DFT results

formula; space group; system; method; remark; result
rutile TiO2; P4_2/mnm; point defect Co_Ti, on 1 of 16 sublattice sites; DFT-HSE06; -; "calculated electronic gap between occupied and empty levels 1.079 eV; net spin magnetisation per cell 1 Bohr magnetons; largest local spin magnetic moment μ_spin 1.276 Bohr magnetons"
In6N2PAs3; P1; -; r2SCAN-L; -; calculated electronic gap between occupied and empty levels 0.000 eV
KSr2InBr6; R3; neutral point defect V_Sr (site 1 of 2), 30-atom supercell; vdW-DF-cx; -; calculated electronic gap between occupied and empty levels 1.813 eV
ordered MoS1.75Se0.25; P3m1; neutral point defect V_Mo (site 4 of 4), 36-atom supercell; DFT (LDA); -; calculated electronic gap between occupied and empty levels 0.000 eV
In2Ga3As4Sb; F222; point defect Hg_In, on 1 of 6 sublattice sites; DFT-HSE06; -; calculated electronic gap between occupied and empty levels 0.000 eV
Cd2Sn2P3Sb; C2; -; rev-vdW-DF2; -; calculated electronic gap between occupied and empty levels 0.000 eV
Bi2OS2; P4/nmm; C substituting for S (4-fold site), 12.5% C; DSH; -; calculated electronic gap between occupied and empty levels 0.000 eV
InGa6AlP8; P1; neutral point defect V_Ga (site 2 of 6), 32-atom supercell; DFT-PBEsol; -; calculated electronic gap between occupied and empty levels 0.000 eV
HCuOF; P2_1/c; point defect Zn_Cu, on 1 of 8 sublattice sites; DFT-r2SCAN; -; calculated electronic gap between occupied and empty levels 1.416 eV
Sn2Ge6Se3Te5; Pm; point defect Ga_Ge (site 3 of 6), 8.33% Ga-doped; DFT-HSE06; -; calculated electronic gap between occupied and empty levels 0.000 eV
Na3AlAs2; Ibam; point defect Sn_As, on 1 of 16 sublattice sites; DD-r2SCANH; -; "calculated electronic gap between occupied and empty levels 1.104 eV; net spin magnetisation per cell 1 Bohr magnetons; largest local spin magnetic moment μ_spin 0.289 Bohr magnetons"
TiMo2Se2Te4; P3m1; point defect Sb_Te (site 2 of 4), on 1 of 16 sublattice sites; DFT-HSE06; doubtful: a hybrid seldom loses a moment, so this one has probably kept a false state from its start; "calculated electronic gap between occupied and empty levels 0.000 eV; net spin magnetisation per cell 0.000 Bohr magnetons; largest local spin magnetic moment μ_spin 0.002 Bohr magnetons"
Tl2PdBr4; P4/mmm; neutral Br vacancy, 28-atom cell; DSH; -; "calculated electronic gap between occupied and empty levels 2.780 eV; net spin magnetisation per cell 1 Bohr magnetons; largest local spin magnetic moment μ_spin 0.764 Bohr magnetons"
ZnGaBi; F-43m; neutral point defect H_i, 24-atom supercell; DFT-HSE06; -; calculated electronic gap between occupied and empty levels 0.000 eV
Cu4InSb; F-43m; neutral point defect In_Cu, 24-atom supercell; r2SCAN+rVV10+SOC; -; calculated electronic gap between occupied and empty levels 0.000 eV
double perovskite Sr2AlTaO6; Fm-3m; point defect In_Sr, on 1 of 8 sublattice sites; DD-r2SCANH; -; "calculated electronic gap between occupied and empty levels 2.204 eV; net spin magnetisation per cell 1 Bohr magnetons; largest local spin magnetic moment μ_spin 0.513 Bohr magnetons"
AgF; P6_3/mmc; neutral point defect V_Ag, 36-atom supercell; DFT-PBEsol; -; calculated electronic gap between occupied and empty levels 0.000 eV
RuPSe; P2_1/c; point defect Te_P, 12.5% Te-doped; DFT (LDA); -; calculated electronic gap between occupied and empty levels 0.000 eV
GaAl6N3P4; R3m; neutral point defect V_Al (site 1 of 6), 42-atom supercell; SCAN; -; calculated electronic gap between occupied and empty levels 0.000 eV
ordered Sn0.125Ge0.25Si0.625; Pm; point defect Ga_Ge (next to 3 Si and 1 Sn), on 1 of 8 sublattice sites; optB86b-vdW; -; calculated electronic gap between occupied and empty levels 0.000 eV
In2NP; P3m1; neutral point defect H_i, 36-atom supercell; DFT-HSE06; -; calculated electronic gap between occupied and empty levels 0.000 eV
SnGeSi6; Pmm2; neutral Ge vacancy, 32-atom cell; DFT-r2SCAN; -; calculated electronic gap between occupied and empty levels 0.000 eV
ordered In1.5Al0.5Se3; Cm; point defect Zr_In (4-fold site), on 1 of 12 sublattice sites; rVV10; -; calculated electronic gap between occupied and empty levels 0.000 eV
RbGaBiH; P3m1; Se substituting for Bi, 1 in 9; TM; -; calculated electronic gap between occupied and empty levels 0.000 eV